DFT results

Calculations on the aqueous half-reaction [MnCl4(H2O)2]⁻ + e⁻ ⇌ [MnCl4]²⁻ + 2 H2O with LC-ωPBE-D3(BJ)/SMD//B3LYP-D4 with no outer waters and a literature proton hydration energy (remark: the same calculation in ωB97M-V/SMD missed its lab check; the method's mean absolute error on like measurements is 0.44 V) yield an E°_red (vs. SHE) of 1.49 V.
Calculations on the aqueous half-reaction [MoF5(OH)]⁻ + e⁻ ⇌ [MoF5(OH)]²⁻ with LC-ωPBE-D3(BJ)/SMD//B3LYP-D4 with no outer waters and a literature proton hydration energy (remark: the same calculation in ωB97M-V/SMD missed its lab check; the method's mean absolute error on like measurements is 0.44 V) yield an E°_red (vs. SHE) of 0.26 V.